Simulation summary

formula & space group & theory & remark & formation energy per atom [eV atom⁻¹] \\
\hline
hexagonal TiMoN$_2$ & #187 & PBE & doubtful: it includes the strain energy of another functional's geometry & -1.0 \\
tetragonal Pb$_2$TiSnO$_6$ & #107 & PBEsol & - & -1.9 \\
hexagonal Sc$_2$GaAlO$_6$ & #187 & SevenNet-l3i5+D3(BJ) (machine-learned potential) & - & -3.1 \\
RuVSi4 & P4/mmm & r2SCAN & - & -0.3 \\
orthorhombic CrReCo$_2$P$_2$ & #31 & PET-OMat-S (machine-learned potential) & - & -0.5 \\
monoclinic Al$_2$HgSn & #8 & vdW-DF2 & doubtful: it includes the strain energy of another functional's geometry & 0.3 \\
tetragonal BaCaZr$_2$O$_6$ & #123 & PBEsol & doubtful: it includes the strain energy of another functional's geometry & -3.4 \\
kagome LuMn6Sn6 & P6/mmm & PBE & - & -0.1 \\
monoclinic Pb$_2$ZrGeN$_4$ & #8 & PBE & doubtful: it includes the strain energy of another functional's geometry & -0.2 \\
cubic ZrPtGe & #216 & PBEsol & - & -1.0 \\
Ta2W3Nb & Cmm2 & RPBE & doubtful: it includes the strain energy of another functional's geometry & 0.0 \\
Sn2GeSiO8 & Cmm2 & SCAN & doubtful: it includes the strain energy of another functional's geometry & -2.1 \\